Mo (110), bare, Mo(CO)6 adsorbed on a full inhibitor layer of 1-hexyne (bound by BuCCH → C6H9* + ½ H2; 5.9 per nm²), less one molecule per cell,, 1.54 nm² cell / r2SCAN+rVV10 (remark: not checked against measurements) / energy change on adsorption of the intact molecule (negative if bound) -0.45 eV
a-SiO2 (4.1 OH/nm²), TaCl5 adsorbed on a full inhibitor layer of (dimethylamino)trimethylsilane (bound by SiMe3(NMe2) + H* → SiC3H9* + C2H7N; 2.8 per nm²), 1.45 nm² cell / r2SCAN+rVV10 (remark: not checked against measurements; one patch of a glass that a learned potential made; the slab has a lower form) / energy change on adsorption of the intact molecule (negative if bound) -0.53 eV
Cu (111), bare, TaCl5 adsorbed on a full inhibitor layer of butanethiol (bound by BuSH → C4H9S* + ½ H2; 6.1 per nm²), less one molecule per cell,, 1.48 nm² cell / r2SCAN+rVV10 (remark: not checked against measurements) / energy change on adsorption of the intact molecule (negative if bound) -0.75 eV
W (110), bare, HfI4 adsorbed, 1.13 nm² cell / RPBE//r2SCAN+rVV10 (remark: not checked against measurements) / energy change on adsorption of the intact molecule (negative if bound) -2.66 eV
dimerized Ge(100)-(2×1) surface saturated with one H atom per dimer atom, GeCl4 adsorbed, 1.28 nm² cell / optB88-vdW//r2SCAN+rVV10 (remark: not checked against measurements) / energy change on adsorption of the intact molecule (negative if bound) -0.46 eV
bare Ru(0001), (cyclopentadienyl)tris(dimethylamido)hafnium adsorbed on a full inhibitor layer of ethanethiol (bound by EtSH → C2H5S* + ½ H2; 6.3 per nm²), 1.57 nm² cell / r2SCAN+rVV10 (remark: not checked against measurements) / energy change on adsorption of the intact molecule (negative if bound) -0.73 eV
AlN(0001) with 3/4 ML NH2 and 1/4 ML NH3 on the top-layer Al atoms, tetrakis(ethylmethylamido)hafnium adsorbed, 1.00 nm² cell / rev-vdW-DF2//r2SCAN+rVV10 (remark: not checked against measurements; crowded by its periodic images; the polar slab has an unscreened field) / energy change on adsorption of the intact molecule (negative if bound) -0.88 eV
TiN(100) (clean surface), MoO2Cl2 adsorbed on a full inhibitor layer of bis(dimethylamino)dimethylsilane (bound by SiMe2(NMe2)2 → SiC4H12N* + C2H6N*; 1.1 per nm²), less one molecule per cell,, 1.78 nm² cell / rev-vdW-DF2//r2SCAN+rVV10 (remark: not checked against measurements; its electronic state is in doubt) / energy change on adsorption of the intact molecule (negative if bound) -4.42 eV
a-Al2O3 (7.2 OH/nm²), bis(cyclopentadienyl)dimethylhafnium adsorbed, 1.11 nm² cell / optB88-vdW//r2SCAN+rVV10 (remark: not checked against measurements; includes a surface proton's move; one patch of a glass that a learned potential made; the slab has a lower form) / energy change on adsorption of the intact molecule (negative if bound) -1.11 eV
(0001) face of beta-Si3N4 carrying 6.0 silicon-hydrogen bonds and 6.0 NH groups per square nanometre, aniline adsorbed, 1.50 nm² cell / ωB97M-V//r2SCAN+rVV10 (remark: not checked against measurements) / energy change on adsorption of the intact molecule (negative if bound) -0.71 eV
a-HfO2 (6.7 OH/nm²), tetrakis(dimethylamido)hafnium adsorbed on a full inhibitor layer of acetic acid (bound by AcOH + OH* → C2H3O2* + H2O; 6.7 per nm²), 1.19 nm² cell / r2SCAN+rVV10 (remark: not checked against measurements; one patch of a glass that a learned potential made) / energy change on adsorption of the intact molecule (negative if bound) -1.04 eV
a-Ta2O5 (4.7 OH/nm²), HfCl4 adsorbed on a full inhibitor layer of butylphosphonic acid (bound by BuPO3H2 + OH* → PC4H10O3* + H2O; 4.7 per nm²), less one molecule per cell,, 1.27 nm² cell / ωB97M-V//r2SCAN+rVV10 (remark: not checked against measurements; includes a rearrangement of the surface; one patch of a glass that a learned potential made; the reference layer relaxed to a lower form; the slab has a lower form) / energy change on adsorption of the intact molecule (negative if bound) -1.90 eV